Calculated properties

Q: What does r2SCAN give for Co at an Al site of the [001] Σ5 (310) symmetric tilt grain boundary in θ-CuAl2 (solute coverage of one atom per 0.91 nm²) (remark: not checked against measurements)?
A: The solute binding energy at the most stable site relative to a substitutional site in bulk CuAl2, negative if bound is -0.83 eV.